Computed values

| compound | space group | system | method | remark | formation enthalpy [eV/atom] |
|---|---|---|---|---|---|
| TiWO4 | P-6m2 | - | vdW-DF2 | doubtful: it includes the strain energy of another functional's geometry | -2.46 |
| AlBNAs | P-6m2 | - | DFT (LDA) | - | -0.28 |
| ordered Sc0.8In0.2N | R-3m | - | DFT-r2SCAN | doubtful: it includes the strain energy of another functional's geometry | -1.74 |
| Ba2P | R-3m | - | DFT (LDA) | - | -0.84 |
| Al2GaN3 | P3m1 | P3m1 ordering, 33% unlike pairs | DFT (LDA) | doubtful: it includes the strain energy of another functional's geometry | -1.45 |
| Ti2KCP | P4mm | - | DFT-PBEsol | - | -0.43 |
| ordered Mg0.375Zn0.25Cd0.375Se | Pm | - | DFT-PBEsol | doubtful: it includes the strain energy of another functional's geometry | -0.82 |
| ordered Sc0.4In0.2Al0.4N | R3m | R3m ordering, 12% unlike pairs | vdW-DF-cx | doubtful: it includes the strain energy of another functional's geometry | -1.49 |